Calculated properties

Compound, Symmetry, Case, Theory, Remark, Result
P4N6O, No. 58, "N-site Sb (3-fold site), 1 in every 24 substituted", DFT-HSE06, -, cell length a 6.114 Å; b-axis lattice constant 6.940 Å; length of lattice vector c 6.903 Å; mean distance between the dopant and its 3 nearest neighbours 2.446 Å; ΔV/V (per-atom volumes) 2.190 %
NaGaO2, Pna21, "(010) surface, 3.6 Å film", DFT-PBEsol, -, electron affinity χ 3.18 eV
Sn2Pd3Ca2, No. 160, "Ca-site Na (11-fold site), 12.5% Na doping", r2SCAN+SOC, -, electronic density of states near the Fermi level (within about 0.4 eV) 0.488 states/eV per atom
TaTi3Ge2Si6, No. 21, "neutral vacancy on the Si sublattice (14-fold site), 24-atom supercell, elemental reference states", r2SCAN+SOC, doubtful: it includes the strain energy of another functional's geometry, ΔE_f 2.22 eV